Calculated properties

Calculations on GdPd2Ge2 (Fmmm) with r²SCAN yield a B0 of 121 GPa.